Computed values

When interstitial H in zinc-blende GaSb (F-43m) is calculated with HSE06, the E(+/−) - E_VBM is 0.51 eV and the E_CBM - E(+/−) is 0.36 eV.
When interstitial N in C₃In₂N₆ (R3̄c) is calculated with r2SCAN with HSE06 band edges (remark: further charges may be stable), the E(3+/2+) - E_VBM is 0.42 eV.
When an O vacancy in chromium tantalum oxide (Cr₂Ta₂O₁₁) (R3̄m) (Wyckoff site 18h, x = 0.16, y = 0.84, z = 0.6) is calculated with r2SCAN+rVV10 with HSE06 band edges (remark: further charges may be stable), the E(2+/+) - E_VBM is 1.90 eV and the E_CBM - E(2+/+) is 1.27 eV.
We ran DD-RSH-CAM on interstitial B in BS₃Tl₃ (P2₁/m) (remark: further charges may be stable) and found that its E(3+/+) - E_VBM is 1.06 eV, its E_CBM - E(3+/+) is 0.89 eV, its E(+/0) - E_VBM is 1.35 eV, its donor ionization energy (+/0) is 0.60 eV, its acceptor ionization energy (0/−) is 1.50 eV and its E_CBM - E(0/−) is 0.45 eV.